Computed values

compound, symmetry, case, functional, remark, ΔE_f [eV]
TiW, "Cmmm, #65", "neutral W vacancy, W-rich case, periodic cell with 32 atoms", DFT-PBE, -, 3.20
triclinic RuP4, -, "neutral Ru on the P site (site 1 of 6), P-rich case, periodic cell with 30 atoms", PET-OMat-S (machine-learned potential), -, 4.33
InSbTe3, -, "neutral Sb vacancy in a sheet, relative to the pure elements, supercell of 20 atoms", DFT-r2SCAN, doubtful: it includes the strain energy of another functional's geometry, 2.15
willemite-II Si3N4, "I-43d, #220", "neutral Si vacancy, Si-rich case, periodic cell with 28 atoms", DFT-PBEsol, -, 10.82
MgPbO2, "P4/nmm, #129", "neutral Pb on the Mg site, relative to the pure elements, supercell of 32 atoms", DFT-PBEsol, -, 4.11
In3GaN4, "P3m1, #156", "neutral In vacancy (site 2 of 3), relative to the pure elements, supercell of 32 atoms", SevenNet-l3i5 (machine-learned potential), -, 6.40
ZrTe2, "P-3m1, #164", "neutral Cu interstitial defect, Zr-rich case, periodic cell with 27 atoms", PET-OMAD-S (machine-learned potential), doubtful: it includes the strain energy of another functional's geometry, 0.18
vacancy-ordered double perovskite Rb2TeCl6, -, "neutral Cl vacancy, relative to the pure elements, supercell of 36 atoms", DFT-PBE, -, 1.83
InGaSSe, "P-6m2, #187", "neutral Se vacancy, relative to the pure elements, supercell of 32 atoms", MACE-MPA-0+D3(BJ) (machine-learned potential), -, 1.88
WMoSe4, "P-6m2, #187", "neutral H interstitial defect, relative to the pure elements, supercell of 24 atoms", optB86b-vdW, doubtful: it includes the strain energy of another functional's geometry, 1.10
In2Ga2Se3Te, P3m1, "neutral In vacancy (next to 1 Ga and 3 Te), 32-atom cell, from the pure elements", PBE+rVV10L, doubtful: it includes the strain energy of another functional's geometry, 0.84
NbWReS6, -, "neutral S vacancy (next to 2 Nb and 1 W) in a sheet, relative to the pure elements, supercell of 27 atoms", DFT-PBE, -, 2.71